{"formula": "gas-phase dissociative electron attachment e⁻ + MgCl(OiPr) → MgCl + OiPr⁻", "xc": "r2SCAN-D4//ωB97X-D3(BJ)", "remark": "not checked against measurements", "thermochemical threshold energy at 0 K [eV]": 2.17}
{"formula": "Ti(CH3)Cl3 adsorbed on Al-terminated γ-TiAl(110)", "xc": "rev-vdW-DF2", "zero-point energy change on adsorption [eV]": 0.05, "net Bader charge on the adsorbate [e]": -1.76, "work function change on adsorption (one adsorbate per 1.37 nm²) [eV]": 0.23, "highest harmonic wavenumber of the adsorbate [cm-1]": 3010}
{"formula": "alpha-Al2O3", "sg": "R-3c, rhombohedral", "case": "O-site F (F_O), defect charge -1, off-center F resembling an interstitial next to a vacancy, scattering by free carriers excluded, 1e20 defects per cm³", "xc": "r2SCAN + T-matrix and Boltzmann transport", "remark": "this method missed its lab check on dopants that give free carriers", "mean phonon-defect scattering rate from the mass change alone (2 THz) [ns⁻¹]": 0.00084, "mean phonon-defect scattering rate from the mass change alone (3 THz) [ns⁻¹]": 0.0043, "mean phonon-defect scattering rate from the mass change alone (4 THz) [ns⁻¹]": 0.014, "mean phonon-defect scattering rate from the mass change alone (6 THz) [ns⁻¹]": 0.080, "mean phonon-defect scattering rate from the mass change alone (8 THz) [ns⁻¹]": 0.22, "mean phonon-defect scattering rate from the mass change alone (12 THz) [ns⁻¹]": 5.8}
{"formula": "In-Zn-O in the amorphous phase (In:Zn at. ratio 1:5)", "case": "O atom (bonded to 4 Zn; 3.63 Å from the defect) at interstitial H (charge -1; as H on metal; nearest metals Zn at 1.6 Å, Zn at 1.7 Å, Zn at 2.4 Å, Zn at 2.6 Å and Zn at 3.1 Å)", "xc": "r²SCAN", "remark": "not checked against measurements; a learned potential made the glass; usually not the lowest form at this charge; without the cell's charged background, about 0.2 eV higher per unit of positive charge; with the core hole its sign may differ", "initial-state O 1s binding-energy shift (relative to its element's mean in the defect-free film) [eV]": -0.17, "initial-state O 1s binding-energy shift (relative to the same atom without the defect) [eV]": 0.03}
{"formula": "aqueous conversion of [Zn(CN)(H2O)5]⁺ (octahedral, singlet, ligand bound by 1 C) to [Zn(CN)(H2O)3]⁺ (tetrahedral, singlet, ligand bound by 1 C)", "case": "balanced by liquid water; ligand, in any protonation state: cyanide", "xc": "LC-ωPBE-D3(BJ)/SMD//B3LYP-D4 with no outer waters", "remark": "not checked against measurements", "standard Gibbs energy change at 25 °C [kJ/mol]": -8.3}
{"formula": "hexagonal CdS", "sg": "P63mc, hexagonal", "case": "Fe substituting for Cd at the I2 intrinsic stacking fault on (0001), net charge +1 e", "xc": "HSE06 on r2SCAN geometries", "remark": "not checked against measurements", "segregation energy (on the site nearest the fault plane, negative if bound, from the side of the polar fault on which the guest's energy is lower) [eV]": 0.043, "segregation energy (on the lowest site near the fault, negative if bound, from the side of the polar fault on which the guest's energy is lower) [eV]": 0.009}
{"formula": "neutral complex [Ni(CH2N5)(OH)(H2O)4] in water", "case": "octahedral, triplet, ligand bound by 1 ring N; ligand, in any protonation state: 5-aminotetrazolate", "xc": "B3LYP-D4/C-PCM with no outer waters", "bond length from Ni to the ligand's ring N [Å]": 2.048, "bond length from Ni to hydroxide [Å]": 1.973, "shortest bond length from Ni to water [Å]": 2.153, "longest bond length from Ni to water [Å]": 2.162}
{"formula": "CH3CHCHC(CH3)O adsorbed on Al/Sc-terminated Al3Sc(111)", "xc": "detailed balance with unit sticking on rev-vdW-DF2", "remark": "this method missed its lab check on binding energies", "log10 of the desorption rate constant in s⁻¹ (200 °C)": -4.6, "log10 of the desorption rate constant in s⁻¹ (300 °C)": -0.6, "log10 of the desorption rate constant in s⁻¹ (400 °C)": 2.3}
{"formula": "Ga-Zn-O in the amorphous phase (Ga:Zn at. ratio 1:2)", "case": "O atom (bonded to 2 Ga and 2 Zn; 3.39 Å from the defect) (the higher in coupling of 2 such) at an O vacancy holding one H (charge -1; as H on metal; the missing O was bonded to 2 Ga and 1 Zn; nearest metals Ga at 1.6 Å, Ga at 1.7 Å, Zn at 2.1 Å, Zn at 2.6 Å and Zn at 3.5 Å)", "xc": "HSE06 on r2SCAN geometries", "remark": "such values missed their lab check; a learned potential made the glass; metals trap two of the electrons, and in HSE06 such forms are almost never as stable as charge +1", "quadrupole coupling C_Q of ¹⁷O [MHz]": 2.98}
{"formula": "isolated Ca⁰–Kr⁰ atom pair", "case": "lowest-energy electronic state found", "xc": "scalar-relativistic r2SCAN", "energy of the next electron configuration found above the lowest (0.4 Å apart) [eV]": 0.55, "energy of the next electron configuration found above the lowest (0.9 Å apart) [eV]": 0.13, "energy of the next electron configuration found above the lowest (1 Å apart) [eV]": 0.42, "energy of the next electron configuration found above the lowest (1.1 Å apart) [eV]": 0.13, "energy of the next electron configuration found above the lowest (1.2 Å apart) [eV]": 0.13, "energy of the next electron configuration found above the lowest (1.3 Å apart) [eV]": 0.52}
{"formula": "gaseous SiF4(NHMe2)", "case": "name: (dimethylamine)tetrafluorosilicon", "xc": "B2GP-PLYP-D3(BJ)//ωB97X-D3(BJ)", "remark": "not checked against measurements; the ion is at best metastable; a dipole-bound anion wouldn't show in this basis", "adiabatic electron affinity (the anion is in loosely held pieces) [eV]": -0.63}
{"formula": "Hf0.5Zr0.5O2:Ti (Pca2₁, Ti on 12.5% of cation sites)", "case": "film orientation (001), +2% biaxial strain, Hf14Zr14Ti4O64 simulation cell, one quasi-random structure", "xc": "r2SCAN+rVV10", "density [g/cm³]": 7.621, "effective polar phonon frequency [cm-1]": 248}